- Cl-covered Si(001)-2×1, with one Ge atom just under the site, reaction SiH4(g) + Cl* → H* + SiH3Cl(g) (exchange with a surface group; the two bonds swap partners) at a surface Si atom, 2.36 nm² cell: RPBE//r2SCAN+rVV10 (remark: not checked against measurements) Ea from the adsorbed state 2.06 eV, relative energy of the transition state (zero = separated reactants) 2.14 eV, reverse barrier from the adsorbed products 1.28 eV